| Compound | Case | Method | Remark | Result |
|---|---|---|---|---|
| As substituting for one Mo atom 0.7 Å beneath the stepped Mo(321) surface | - | rev-vdW-DF2 | - | vertical position of As above the clean surface's outermost atoms -0.50 Å; off-site displacement of As 0.32 Å; distance between As and the closest Mo atom 2.62 Å; q_Bader(As) -0.66 e; maximum relaxation distance of any host atom 0.09 Å |
| one As atom filling a single Si vacancy 5.4 Å beneath the Sc-terminated (010) facet of ScSi | axes c < a < b | rev-vdW-DF2 | - | vertical position of As above the clean surface's outermost atoms -5.28 Å; off-site displacement of As 0.11 Å; distance between As and the closest Si atom 2.58 Å; distance between As and the closest Sc atom 2.71 Å; q_Bader(As) -1.48 e; maximum relaxation distance of any host atom 0.07 Å |
| Rh(100) slab with a single As-for-Rh substitution at 1.8 Å depth | - | rev-vdW-DF2 | - | vertical position of As above the clean surface's outermost atoms -1.74 Å; off-site displacement of As 0.08 Å; distance between As and the closest Rh atom 2.58 Å; q_Bader(As) 0.29 e; maximum relaxation distance of any host atom 0.02 Å |
| one As atom filling a single Ru vacancy 1.3 Å beneath the Al-terminated (100) facet of RuAl | - | rev-vdW-DF2 | metastable, as the impurity lies over 1 eV lower away from the site | vertical position of As above the clean surface's outermost atoms -1.58 Å; off-site displacement of As 0.32 Å; distance between As and the closest Ru atom 2.59 Å; distance between As and the closest Al atom 2.64 Å; q_Bader(As) -1.00 e; maximum relaxation distance of any host atom 0.19 Å |
| one As atom in Ti(0001) (substitutional site, top surface layer) | - | rev-vdW-DF2 | magnetic, but relaxed without spin | vertical position of As above the clean surface's outermost atoms 0.22 Å; off-site displacement of As 0.22 Å; distance between As and the closest Ti atom 2.85 Å; q_Bader(As) -1.46 e; maximum relaxation distance of any host atom 0.09 Å |
| arsenic incorporated at one Al lattice site 4.0 Å beneath the Al₃Ta(110) surface (Al-terminated) | - | rev-vdW-DF2 | - | vertical position of As above the clean surface's outermost atoms -3.97 Å; off-site displacement of As 0.01 Å; distance between As and the closest Ta atom 2.59 Å; distance between As and the closest Al atom 2.91 Å; q_Bader(As) -1.12 e; maximum relaxation distance of any host atom 0.13 Å |
| W(110) slab with a single As-for-W substitution at 2.2 Å depth | - | rev-vdW-DF2 | - | vertical position of As above the clean surface's outermost atoms -2.17 Å; off-site displacement of As 0.00 Å; distance between As and the closest W atom 2.70 Å; q_Bader(As) -0.52 e; maximum relaxation distance of any host atom 0.06 Å |
| Ni/Si-terminated NiSi(010) with one Ni atom 3.3 Å below the surface replaced by As | axes b < a < c | rev-vdW-DF2 | - | vertical position of As above the clean surface's outermost atoms -3.18 Å; off-site displacement of As 0.25 Å; distance between As and the closest Si atom 2.43 Å; distance between As and the closest Ni atom 2.58 Å; q_Bader(As) -0.53 e; maximum relaxation distance of any host atom 0.39 Å |